{"compound": "HoNiGa4", "space_group": "Cmcm", "method": "r²SCAN", "interband imaginary permittivity ε″ at 0.5 eV": 70, "interband imaginary permittivity ε″ at 0.75 eV": 55, "interband imaginary permittivity ε″ at 1 eV": 37, "interband imaginary permittivity ε″ at 1.25 eV": 34, "interband imaginary permittivity ε″ at 1.5 eV": 32, "interband imaginary permittivity ε″ at 2 eV": 27}
{"compound": "Ni9CuZn2", "space_group": "P4/mmm", "method": "r²SCAN", "interband imaginary permittivity ε″ at 0.5 eV": 72, "interband imaginary permittivity ε″ at 0.75 eV": 72, "interband imaginary permittivity ε″ at 1 eV": 47, "interband imaginary permittivity ε″ at 1.25 eV": 31, "interband imaginary permittivity ε″ at 1.5 eV": 21, "interband imaginary permittivity ε″ at 2 eV": 17}
{"compound": "MgAg3Au2", "space_group": "R32", "method": "r²SCAN", "interband imaginary permittivity ε″ at 3 eV": 2.8, "interband imaginary permittivity ε″ at 5 eV": 4.1}
{"compound": "Sc5Mg2Rh2Ag", "space_group": "P4/mbm", "method": "r²SCAN", "interband imaginary permittivity ε″ at 3 eV": 10, "interband imaginary permittivity ε″ at 5 eV": 8.5}
{"compound": "CaNiRhAs2", "space_group": "I-4m2", "method": "r²SCAN", "interband imaginary permittivity ε″ at 0.5 eV": 63, "interband imaginary permittivity ε″ at 0.75 eV": 34, "interband imaginary permittivity ε″ at 1 eV": 16, "interband imaginary permittivity ε″ at 1.25 eV": 14, "interband imaginary permittivity ε″ at 1.5 eV": 14, "interband imaginary permittivity ε″ at 2 eV": 14}
{"compound": "TaNi6Cu", "space_group": "P-6m2", "method": "r²SCAN", "interband imaginary permittivity ε″ at 3 eV": 19, "interband imaginary permittivity ε″ at 5 eV": 9.6}
{"compound": "LaNi4Zn2", "space_group": "I4/mmm", "method": "r²SCAN", "interband imaginary permittivity ε″ at 3 eV": 12, "interband imaginary permittivity ε″ at 5 eV": 6.5}
{"compound": "In7Bi", "space_group": "Fm-3m", "method": "r²SCAN", "interband imaginary permittivity ε″ at 0.5 eV": 205, "interband imaginary permittivity ε″ at 0.75 eV": 126, "interband imaginary permittivity ε″ at 1 eV": 74, "interband imaginary permittivity ε″ at 1.25 eV": 47, "interband imaginary permittivity ε″ at 1.5 eV": 35, "interband imaginary permittivity ε″ at 2 eV": 22}